formula; space group; system; functional; remark; result
NbRh; Pmma, No. 51; monocrystalline with (001) top facet, current flow along [010], zero surface specularity; PBEsol + a Boltzmann size-effect model; "not checked against measurements; its bulk resistivity comes from a calculation that missed its lab check; the lattice has imaginary phonons at 295 K in one or more functionals"; "295 K resistivity of a square nanowire, 5 nm × 5 nm cross-section 41.0 uOhm cm; 295 K resistivity of a square nanowire, 10 nm × 10 nm cross-section 36.3 uOhm cm; 295 K resistivity of a square nanowire, 20 nm × 20 nm cross-section 33.8 uOhm cm"
disordered RuO2 layer on Ru(0001), with 3.8 OH per nm² (a model of ruthenium's native oxide); -; reaction O-H* + RuO4 → O* and (RuO4·H)*, 1.57 nm² periodic slab model; r2SCAN+rVV10; "not checked against measurements; one patch of a glass that a learned potential made; other bonds change too"; energy change of reaction from isolated reactants to adsorbed products -1.66 eV
I atom loss from gaseous GeOI2 to form GeOI; -; -; B2GP-PLYP-D3(BJ)//ωB97X-D3(BJ); not checked against measurements; bond dissociation energy at 0 K 2.25 eV
alpha-quartz SiO2; -; aluminum-nitrogen pair (Al_Si–N_O), charge 0, spin 1, about C1 symmetry, nucleus: O with 1 Si at 1.58 Å and 1 Al at 1.70 Å, 2.78 Å from the atom with the most spin; HSE06; -; N_p↑ − N_p↓ in the atom's PAW sphere 0.018 electrons